{"formula": "In5AlP4Sb2", "sg": "P3m1", "case": "+0.75% uniaxial strain along [1-100]", "xc": "r2SCAN+D3(BJ)-ATM+SOC", "strain-induced change in total energy [meV/atom]": 0.386, "uniaxial stress (tension positive) [GPa]": 0.595}
{"formula": "RuGa2", "sg": "Fddd", "case": "(100) in-plane biaxial strain of +2%", "xc": "r2SCAN-L", "strain-induced change in total energy [meV/atom]": 9.067, "mean biaxial stress (tension positive) [GPa]": 6.023}